First-principles data

Calculations on the orthorhombic Sr-Ag-Zn-In compound SrAgZn2In (100) surface (#44) (4.3 Å slab) with DFT-HSE06 yield a DOS within ~0.2 eV of E_F of 0.559 states/eV per atom.

Calculations on the orthorhombic Sc-Mn-Ga compound Sc6MnGa5 (001) surface (#71) (20.8 Å slab) with DFT-r2SCAN yield a DOS within ~0.2 eV of E_F of 0.372 states/eV per atom.

With DFT-PBEsol, we obtain for a (010)-oriented surface of monoclinic cobalt nickel telluride (CoNiTe4) (#12) (5.7 Å slab) a DOS within ~0.2 eV of E_F of 0.825 states/eV per atom.

With DFT (LDA), we obtain for the monoclinic Mn-Fe-Pt compound MnFe2Pt8 (001) surface (#12) (11.8 Å slab) a DOS within ~0.2 eV of E_F of 0.907 states/eV per atom, a DOS spin polarization near E_F of -7.56 % and a max. atomic spin moment m_s of 3.624 μB.

With DFT-PBEsol, we obtain for the orthorhombic In-Sn compound In2Sn5 (100) surface (#71) (6.7 Å slab) (remark: doubtful) a DOS within ~0.2 eV of E_F of 0.468 states/eV per atom.

With DFT (LDA), we obtain for tetragonal Ba-Pt-Zn compound BaPtZn3 (#107) a DOS within ~0.2 eV of E_F of 0.471 states/eV per atom.

Calculations on the monoclinic U2SbAsSe2 (010) surface (#11) (8.0 Å slab) with DFT (LDA) yield a DOS within ~0.2 eV of E_F of 2.768 states/eV per atom, a DOS spin polarization near E_F of 82.45 % and a max. atomic spin moment m_s of 2.038 μB.

Calculations on the (11-20) surface of Hf2CSe (R3m) (6.8 Å film) with DFT-r2SCAN yield a DOS within ~0.2 eV of E_F of 0.405 states/eV per atom.